Task: estimate the r2SCAN on HSE06 geometries result for the point defect Mg(In) in bixbyite diindium trioxide (charge +1, spin 1, on the In site with 6 O at a mean 2.19 Å, about C1 symmetry) (remark: a lower, rearranged state exists).
Answer: combined contribution of all indium atoms to the net spin magnetisation -0.05 electrons, combined contribution of all magnesium atoms to the net spin magnetisation -0.01 electrons and combined contribution of all oxygen atoms to the net spin magnetisation 2.06 electrons